We ran r2SCAN on ordered Zr0.5Ti2.5Co2Si3 in No. 38 and found that its mean bond length at the Ti site for 15-fold coordination is 2.896 Å.